* HfZrBi (space group I4mm, No. 107), neutral Bi vacancy, 27 atoms per supercell: optB88-vdW DOS near EF (about ±0.4 eV) 0.885 states/eV per atom